Simulation summary

crystal	space group	case	theory	calculated smallest direct gap [eV]	hole mass (harmonic mean over directions) [m_e]
C14H8Se2	P21/c	+1% biaxial strain in the (100) plane	HSE06+D3(BJ)	3.153	3.050